Calculated properties

[r2SCAN+rVV10] NH₂ on clean Ge(100)-p(2×2) with buckled dimers, undissociated, 0.78 molecules/nm²: shortest bond from adsorbate N to surface Ge = 1.84 Å, largest change in N-H bond length on adsorption = -0.013 Å